crystal	system	theory	remark	result
gas-phase reaction Rh(EtCp)(CO)2 → Rh(EtCp)(CO) + CO	-	a collision-limit estimate on CCSD(T)//PBE0-D3(BJ) with Lindemann falloff	not checked against measurements; a ground state's spin is unsure	log10 of the upper limit to the rate constant in s⁻¹ at 300 °C in 100 Pa of N2 -2.1
cleavage of the OsCl3–O bond in gas-phase OsOCl3	-	B2GP-PLYP-D3(BJ)//ωB97X-D3(BJ)	not checked against measurements	bond dissociation energy (BDE) at 0 K 5.43 eV
elementary step MoOCl4* + SiH3* → MoOCl3* + SiH3Cl* on Si-terminated tetragonal MoSi2(112)	-	rev-vdW-DF2	this method puts whole depositions too far uphill; the surface itself rearranges	reaction energy with each species adsorbed separately -0.17 eV
SiClF* → SiF* + Cl* on the Si-terminated Mo5Si3(110) surface	-	optB88-vdW//rev-vdW-DF2	not checked against measurements	reaction energy with each species adsorbed separately -0.21 eV
zincblende Al0.67Sc0.33N with 16.7% In cation substitution	fully relaxed, single Al24Sc16In8N48 SQS	r2SCAN+rVV10	the same calculation in HSE06 missed its lab check	theoretical electronic band gap (counting any defect levels) 3.08 eV
bond scission of adsorbed SiBrCH3 that gives CH3* and SiBr* on Si-terminated C54-type TiSi2(111)	-	harmonic transition-state theory on optB88-vdW//rev-vdW-DF2	the same calculation in rev-vdW-DF2 missed its lab check on barriers; a lower minimum than the products' lies just after the saddle	log10 of the backward rate constant in site⁻¹ s⁻¹ at 300 °C and unit coverages 5.7
an extra Ru atom in organosilicate glass (SiCOH) with one methyl group to each Si	charge 0, mean over cells	r2SCAN	not checked against measurements; the glass is a bond-switching model; a saddle is unconfirmed; a lower path may be missing; an electronic state is unsure	activation barrier for moving 10 Å from the ground-state site 3.37 eV
gas-phase reaction RuCp2 + Si(NH2)4 → Ru(NHSi(NH2)3)Cp + CpH	second reactant: a molecular model of an amino group; surface modeled: silicon nitride	ωB97M-V//ωB97X-D3(BJ)	another of the model's groups binds in the highest saddle, which may lie too low	Eckart κ(T) for the highest transition state at T = 100 °C 1; Eckart κ(T) for the highest transition state at T = 200 °C 1; Eckart κ(T) for the highest transition state at T = 300 °C 1; Eckart κ(T) for the highest transition state at T = 400 °C 1